Computed values

Crystal	Symmetry	Functional	Calculated energy gap [eV]
Cu3NiF6	P-1	HSE06	0.15